Calculated properties

Within r2SCAN, Fe2ZnAl (I4/mmm) (NSP calculation) is found to have a lattice constant a of 3.559 Å, a lattice constant c of 14.96 Å, a density of 7.149 g/cm³ and a mean distance to the nearest neighbour of 2.469 Å. Within r2SCAN, Mn2Se3 (P21/m) is found to have a density of states within about 0.2 eV of the Fermi level of 0.396 states/eV per atom, a spin polarisation near the Fermi level of 100 % and a largest spin moment on one atom of 4.105 μB.